Within TASK, C on O's site near the interface of amorphous SiO2 on amorphous InGaZnO4 (model 2) (6.6 Å into the amorphous InGaZnO4 from interface 1) (remark: one site in one model; a metastable level in HSE06; the same calculation in HSE06 missed its lab check) is found to have a transition level above valence band of amorphous InGaZnO4 (-1/-2) of 1.43 eV.
oxygen interstitial close to the amorphous Al$_{2}$O$_{3}$/amorphous InGaZnO$_{4}$ interface (2.3 Å into the amorphous InGaZnO4 from interface 1, bonded to 2 O at charge +2, bonded to 2 Ga + 1 Zn at charge -2) was studied in HISS (remark: one site in one model; includes a wider rearrangement of the stack; the defect moves or rebonds away from this site; not converged with the cell's size; the same calculation in HSE06 missed its lab check), where its transition level above valence band of amorphous InGaZnO4 (0/-2) equals 2.17 eV.